Within r2SCAN+rVV10, NaMo₂O₄ (space group P1̄) is found to have a bulk modulus of 100 GPa.
Li₃OF (space group R3̄m) was studied in HSE, where its calculated least direct gap equals 6.65 eV.
Rb₃FeS₃ (space group P2₁/c) was studied in r2SCAN+rVV10, where its largest atomic moment equals 3.50 μB, its magnetisation equals 0.00 T and its lead of parallel spins over the best other order equals -181 meV per magnetic atom.
Na₂Fe(O₂)(PO₄) (space group P2₁/m) was studied in r2SCAN+U, where its largest atomic moment equals 3.86 μB, its magnetisation equals 0.00 T and its lead of parallel spins over the best other order equals -44 meV per magnetic atom.
Within r2SCAN+rVV10, RbCa₂BrF₄ (space group P4mm) is found to have a density of 3.58 g/cm³, an energy above competing phases of 136 meV/atom and a cohesive energy of 4.86 eV/atom.
BaSr2V2O8 (space group R-3m) was studied in GGA-PBE, where its density equals 4.63 g/cm³, its energy above competing phases equals 1 meV/atom and its cohesive energy equals 6.02 eV/atom.
Heusler Ru₂TiSn was studied in r²SCAN, where its volume equals 15.3 Å³/atom.
K₂HgSn (space group Cmcm) was studied in GGA-PBE, where its magnetic moment equals 0.00 μB/atom.
Within r2SCAN+rVV10, CsMoI₄ (space group R3m) is found to have a formation energy of -0.82 eV/atom.
KAuO₂ (space group Cmcm) was studied in r2SCAN+rVV10, where its bulk modulus equals 40 GPa.
Within r²SCAN, Cu₂MoO₄ (space group I4₁/amd) is found to have a formation energy of -1.25 eV/atom.
Within r2SCAN+D4, CH₃BF₂ (space group P2₁/m) is found to have a calculated band gap of 7.96 eV.
LiB₃CO₃ (space group C2) was studied in r²SCAN, where its density equals 2.79 g/cm³, its energy above competing phases equals 122 meV/atom and its cohesive energy equals 6.27 eV/atom.
Within r²SCAN, Cr₃N₂ (space group I4/mmm) is found to have a formation energy of -0.61 eV/atom.
Within DFT (r2SCAN), beta-MnO₂ (space group P4₂/mnm) (start: r²SCAN) is found to have a band gap of the r2SCAN run from which G0W0 starts of 0.40 eV.
Sb₂OS₂ (space group P1̄) was studied in r2SCAN+D4, where its formation energy equals -0.65 eV/atom.
BaCuSb (space group P63/mmc) was studied in HSEsol, where its calculated least direct gap equals 0.67 eV, its density equals 6.30 g/cm³ and its energy above competing phases equals -65 meV/atom.
full-Heusler Ba₂HgSn was studied in GGA-PBE, where its magnetic moment equals 0.00 μB/atom.
MgPtH6 (space group R-3) was studied in r²SCAN, where its formation energy equals -0.17 eV/atom.
Within GGA-PBE, NH4Cl (space group P-43m) is found to have a magnetic moment of 0.00 μB/atom.
Within r²SCAN, Nb₅Si₃C (space group P6₃/mcm) is found to have a formation energy of -0.72 eV/atom.
Within r²SCAN, BeAl₂GeO₆ (space group Pmn2₁) is found to have a magnetic moment of 0.00 μB/atom.
Within HSE, NiMn₂O₄ (space group P4₁22) is found to have a formation energy of -1.77 eV/atom.
Within r2SCANh, fluorite-type RhH₂ is found to have a density of 8.69 g/cm³.